| crystal | symmetry | system | theory | remark | surface formation energy [J/m²] |
|---|---|---|---|---|---|
| NiCuAl | Cmcm | (001) surface, 5.7 Å film | HSE06 | doubtful: it includes the strain energy of another functional's geometry | 1.9 |
| tetragonal Ba2Bi | I4/mmm | (1 0 0) face, film thickness 5.2 Å | PET-OMat-S (machine-learned potential) | - | 0.2 |
| tetragonal HfTi2Ga2 | P4/mbm | (1 0 0) face, film thickness 3.6 Å | PBEsol | - | 2.2 |
| tetragonal LaYAgZn | P4mm | (1 1 0) face, film thickness 5.1 Å | PET-MAD-S 1.6 (machine-learned potential) | - | 0.9 |
| hexagonal HfNbCSn | P6_3mc | (11-20) face, film thickness 8.1 Å | MACE-MPA-0 (machine-learned potential) | - | 1.9 |
| monoclinic Ca3Ni2Sn4 | C2/m | (0 1 0) face, film thickness 6.8 Å | HSE06 | doubtful: it includes the strain energy of another functional's geometry | 0.9 |
| rhombohedral Y2N | R-3m | (11-20) face, film thickness 8.7 Å | MACE-MPA-0 (machine-learned potential) | - | 1.1 |
| NbCuTe2 | P21/m | (001) surface, 13.8 Å film | MACE-MPA-0 (machine-learned potential) | - | 0.5 |
| orthorhombic Pb3S2Se | Immm | (0 1 0) face, film thickness 12.0 Å | r2SCAN | - | 0.2 |
| PdNiSn2 | P-3m1 | (10-10) surface, 6.9 Å film | SevenNet-0 (machine-learned potential) | - | 0.7 |
| monoclinic Ru2Co3Ni2 | Cm | (0 1 0) face, film thickness 3.6 Å | r2SCAN | doubtful | 2.5 |
| trigonal Ag2CrO2 | P-3m1 | (10-10) face, film thickness 5.0 Å | HSE06 | doubtful: it includes the strain energy of another functional's geometry | 1.0 |
| Hf3Zr6N | Cmc21 | (110) surface, 8.3 Å film | PBEsol | - | 1.9 |
| tetragonal Fe2Ir3Zn | P4/mmm | (1 1 0) face, film thickness 3.8 Å | LDA | doubtful: it includes the strain energy of another functional's geometry | 3.6 |
| tetragonal TiNb4Mo5 | P4/mmm | (1 1 0) face, film thickness 9.0 Å | PET-OMAD-S (machine-learned potential) | - | 2.6 |
| orthorhombic CdHgSSe | Pmn2_1 | (1 0 0) face, film thickness 10.6 Å | PBEsol | - | 0.2 |
| rhombohedral Ca2LaN2 | R-3m | (11-20) face, film thickness 5.5 Å | r2SCAN | - | 1.1 |
| orthorhombic HfPtZn | Cmcm | (1 0 0) face, film thickness 4.3 Å | PBEsol | - | 2.0 |
| tetragonal Y2MnAsO8 | I-4m2 | (1 0 0) face, film thickness 10.6 Å | optPBE-vdW | doubtful: it includes the strain energy of another functional's geometry | 0.7 |
| orthorhombic TiRh6Al5 | Cmmm | (0 1 0) face, film thickness 19.0 Å | mBEEF | doubtful: it includes the strain energy of another functional's geometry | 1.9 |
| orthorhombic Au6Cu5 | Immm | (0 0 1) face, film thickness 17.8 Å | HSE06 | doubtful: it includes the strain energy of another functional's geometry | 1.0 |
| hexagonal NiIn6Bi2 | P-62m | (10-10) face, film thickness 6.9 Å | r2SCAN | - | 0.3 |
| cubic MnRhCoZn | F-43m | (1 1 0) face, film thickness 6.1 Å | HSE06 | doubtful: it includes the strain energy of another functional's geometry | 1.5 |
| tetragonal In4GaNAs4 | I-4 | (1 0 0) face, film thickness 13.6 Å | PBEsol | - | 0.9 |